Simulation summary

Task: estimate the r²SCAN+rVV10 with HSE06 band edges result for a substitutional C impurity at the O site in palladium nitrate (P21/c) (site 4e at 0.33 0.19 0.96).
Answer: (+/0) thermodynamic transition level above the valence band edge 0.86 eV, (+/0) thermodynamic transition level below the conduction band edge 2.68 eV, (0/-) thermodynamic transition level above the valence band edge 2.14 eV and (0/-) thermodynamic transition level below the conduction band edge 1.40 eV